Simulation summary

r2SCAN meta-GGA run on glassy InGaZnO₄, In atom (neighbours O at 2.11, 2.13, 2.19, 2.24 and 2.32 Å; nearest metal Zn at 3.11 Å; 4.28 Å from the defect) at an O vacancy (charge +1; the missing O was bonded to 1 In, 1 Ga and 1 Zn; nearest metals Ga at 1.7 Å, Zn at 2.1 Å, In at 2.4 Å, Zn at 3.0 Å and Ga at 3.5 Å) (remark: a learned potential made the glass; this form is never the stable one in HSE06) finished: s-orbital spin population in the atom's PAW sphere = 0.002 electrons, p-orbital spin population in the atom's PAW sphere = 0.000 electrons, nd↑ − nd↓ in the atom's PAW sphere = 0.000 electrons